Simulation summary

Calculations on MnCuO2 (I4122) with DFT (PBEsol) (remark: doubtful: the cell and its end members may not have kept one structure) yield an energy of mixing from CuO and MnO in the P42/mmc structure of -68.88 meV/atom.
With PBEsol+DMFT, we obtain for Ni3Cu3S8 (R-3m) a largest lasting moment of a d shell in the paramagnet of 0.151 μB and a largest instantaneous moment of a d shell of 1.137 μB.
With hybrid DFT (HSE06), we obtain for a neutral S-on-Se antisite (site 4 of 5) in Be2Zn4SSe5 (P3m1) (48-atom cell) a computed widest gap near the Fermi level of 2.837 eV and a computed gap between filled and empty levels of 2.837 eV.
Calculations on Hf3Ni2Zn9 (Immm) with DFT (PBEsol) yield a volume of 14.7 Å³/atom.